Simulation summary

Task: estimate the PBE+D3(BJ) result for a neutral S-on-Se antisite (site 3 of 3) in W2SSe3 in P3m1 (24-atom cell, from the pure elements).
Answer: formation energy -0.58 eV

Task: estimate the PET-OMat-S (machine-learned potential) result for neutral V_As (site 1 of 3) in ordered InP0.25As0.75 in R3m, no. 160 (32-atom supercell, referenced to the pure elements).
Answer: formation energy 2.14 eV

Task: estimate the r2SCAN result for a neutral O vacancy (site 5 of 6) in Hf3ZrO8 in Amm2 (24-atom cell, from the pure elements) (remark: doubtful: it includes the strain energy of another functional's geometry).
Answer: formation energy 6.50 eV

Q: What does r2SCAN give for neutral V_As (site 4 of 5) in In6PAs5 in P3m1, no. 156 (36-atom supercell, referenced to the pure elements)?
A: The formation energy is 2.91 eV.

Task: estimate the PET-OMat-S (machine-learned potential) result for a neutral Te vacancy (site 2 of 2) in Zn4SSeTe2 in P3m1 (32-atom cell, from the pure elements).
Answer: formation energy 2.70 eV

Q: What does PBEsol give for neutral V_C (site 2 of 3) in SnC (tin monocarbide) in P63mc, no. 186 (36-atom supercell, Sn-rich conditions)?
A: The formation energy is 2.15 eV.

Q: What does PET-OMAD-S (machine-learned potential) give for a neutral Al vacancy (next to 2 Ni, 2 Rh and 4 Ru) in Ru3Rh2NiAl6 in C2/m (24-atom cell, from the pure elements)?
A: The formation energy is 3.77 eV.

Task: estimate the PBE result for neutral O_i in Hf2GeSiO8 in I-4m2, no. 119 (48-atom supercell, referenced to the pure elements) (remark: doubtful: it includes the strain energy of another functional's geometry).
Answer: formation energy 2.46 eV

Q: What does PBEsol give for neutral V_Ga (site 2 of 3) in ordered Ga0.5Al0.5Sb in Pm, no. 6 (24-atom supercell, referenced to the pure elements) (remark: doubtful)?
A: The formation energy is 2.10 eV.

Q: What does PBE+D3(BJ) give for a neutral Se vacancy in HfReS2Se2 in P-6m2 (24-atom cell, from the pure elements)?
A: The formation energy is 2.63 eV.

Q: What does PET-OMat-S+D3(BJ) (machine-learned potential) give for neutral V_In in ordered In0.25Al0.75P in P3m1, no. 156 (32-atom supercell, referenced to the pure elements)?
A: The formation energy is 3.80 eV.

Task: estimate the r2SCAN result for a neutral Al vacancy (next to 1 Al and 3 Te) in Al2TeSe in R3m (28-atom cell, from the pure elements) (remark: doubtful: it includes the strain energy of another functional's geometry).
Answer: formation energy 2.23 eV

Task: estimate the PET-OMat-S (machine-learned potential) result for neutral V_Bi in a sheet of BiSbTe3 (20-atom supercell, referenced to the pure elements).
Answer: formation energy 1.74 eV

Q: What does MACE-MPA-0 (machine-learned potential) give for neutral Ge_Si (site 2 of 2) in Pd6GeSi2 in P3, no. 143 (27-atom supercell, referenced to the pure elements)?
A: The formation energy is 0.65 eV.

Task: estimate the rev-vdW-DF2 result for neutral Se_Pd in PdSe2 (palladium diselenide) in Pbca, no. 61 (24-atom supercell, Se-rich conditions) (remark: doubtful: it includes the strain energy of another functional's geometry).
Answer: formation energy 1.28 eV

Task: estimate the AM05 result for neutral H_i in Mg4SnSiO8 in F-43m, no. 216 (28-atom supercell, referenced to the pure elements) (remark: doubtful: it includes the strain energy of another functional's geometry).
Answer: formation energy 1.73 eV

Q: What does PBEsol give for a neutral Sc-on-Ta antisite in ScTaC2 in P63/mmc (32-atom cell, from the pure elements)?
A: The formation energy is 1.21 eV.

Task: estimate the PET-OMat-S (machine-learned potential) result for a neutral S vacancy (site 3 of 4) in Sn4S5Se2Te in Cm (24-atom cell, from the pure elements).
Answer: formation energy 1.05 eV

Task: estimate the PET-OMat-S (machine-learned potential) result for neutral V_Si (4-fold site) in γ-trisilicon tetranitride (28-atom supercell, Si-rich conditions).
Answer: formation energy 9.28 eV

Q: What does LDA give for neutral V_O in rutile germanium(IV) oxide in P42/mnm, no. 136 (24-atom supercell, Ge-rich conditions) (remark: doubtful: it includes the strain energy of another functional's geometry)?
A: The formation energy is 2.13 eV.

Task: estimate the vdW-DF result for neutral Li_i in rocksalt lithium chloride in Fm-3m, no. 225 (54-atom supercell, Li-rich conditions).
Answer: formation energy 3.23 eV

Task: estimate the r2SCAN result for neutral V_N (next to 4 Al) in ScAl2N3 (scandium aluminum nitride) in P63mc, no. 186 (48-atom supercell, referenced to the pure elements).
Answer: formation energy 6.02 eV

Task: estimate the PBE+D3 result for neutral As_N in Al3N2As in Imm2, no. 44 (30-atom supercell, referenced to the pure elements) (remark: doubtful: it includes the strain energy of another functional's geometry).
Answer: formation energy 2.97 eV

Task: estimate the PET-OMAD-S (machine-learned potential) result for neutral V_Nb (site 1 of 3) in ordered Ta0.25Nb0.75N in Pmm2, no. 25 (32-atom supercell, referenced to the pure elements).
Answer: formation energy 1.47 eV

Task: estimate the PBE result for neutral v_N (next to 3 Al) in Al3V3N8 (aluminum vanadium nitride) in P-6, no. 174 (28-atom supercell, referenced to the pure elements) (remark: doubtful: it includes the strain energy of another functional's geometry).
Answer: formation energy 2.33 eV

Q: What does SevenNet-l3i5 (machine-learned potential) give for neutral V_Ba (site 2 of 2) in Ba2SrTi3O9 (barium strontium titanium oxide) in P4mm, no. 99 (30-atom supercell, referenced to the pure elements)?
A: The formation energy is 8.26 eV.

Q: What does PBEsol give for neutral In_Ga (site 2 of 3) in InGa3Al2N6 (indium gallium aluminum nitride) in P3m1, no. 156 (36-atom supercell, referenced to the pure elements)?
A: The formation energy is 1.46 eV.

Task: estimate the PBE result for a neutral H interstitial in MgZnSSe in P3m1 (36-atom cell, from the pure elements).
Answer: formation energy 1.80 eV

Task: estimate the r2SCAN result for neutral Zr_Ti in HfZr2TiN4 (hafnium zirconium titanium nitride) in Pmm2, no. 25 (32-atom supercell, referenced to the pure elements).
Answer: formation energy -0.43 eV

Q: What does AM05 give for neutral C_i in WRu3O8 (tungsten ruthenium oxide) in P2/m, no. 10 (24-atom supercell, referenced to the pure elements) (remark: doubtful: it includes the strain energy of another functional's geometry)?
A: The formation energy is 2.96 eV.

Q: What does PBE give for a neutral As vacancy (site 2 of 2) in Ga3PAs2 in P3m1 (24-atom cell, from the pure elements)?
A: The formation energy is 2.86 eV.

Q: What does optB88-vdW give for neutral V_Ge (site 1 of 3) in ordered Ge1.5Si1.5N4 in Pm, no. 6 (28-atom supercell, referenced to the pure elements) (remark: doubtful: it includes the strain energy of another functional's geometry)?
A: The formation energy is 8.55 eV.